PBEsol run on CdSb2Sn [P-4m2] finished: mean linear thermal expansion coefficient at 300 K (full QHA, PBEsol) = 5.7 10⁻⁶/K, fraction of the positive thermal expansion canceled by negative-Grüneisen modes at 300 K (PBEsol) = 42 %
Boltzmann equation in PET-MAD, on a structure that the potential relaxed and DFT didn't run on PtSe2 [P-3m1], temperature: 300 finished: MLIP-BTE fraction of phonon thermal conductivity arising from intermode tunneling at 300 K = 0.0 %, MLIP-BTE ratio of four-phonon to total scattering for heat-conducting modes at T = 300 K = 5 %, MFP below which phonons contribute 50% of κ_lat at 300 K (ML potential, BTE) = 105.7 nm
HSE06+D3 run on O2W [P63/mmc] finished: magnetic moment = 0.0 Bohr magnetons per atom
r2SCAN+rVV10, from the Fermi surface run on MoP2 [C2/m] finished: ⟨ω_p⟩ = 2.64 eV
r2SCAN run on LiAuBi [F-43m] finished: minimum ħω_p over polarizations = 5.78 eV, total solar absorptance of a smooth, flat surface = 42 %, LSPR quality factor −ε′/ε″ (λ = 633 nm) = 0.00, 633 nm reflectivity = 44 %, T_vis (daylight, 10 nm thick film) = 45 %
r2SCAN run on BaAg2GeS4 [I-42m] (remark: without LO-TO splitting) finished: highest phonon wavenumber at q = 0 (without LO–TO splitting) = 389 1/cm
PBEsol with the coupling to phonons run on LaRhSi2 [Cmcm] finished: Sommerfeld constant γ = 7.70 mJ/(mol K²)
r2SCAN run on LiPtCd2 [Fm-3m] finished: magnetic moment = 0.0 Bohr magnetons per atom